First-principles data

compound & space group & case & functional & result \\
\hline
Hf2C & P-31m & lattice fixed to that of Ta2C & rVV10 & theoretical band gap 0.00 eV \\
AlSBr & C2/m & - & rVV10 & average volume per atom 26.1 Å3/atom \\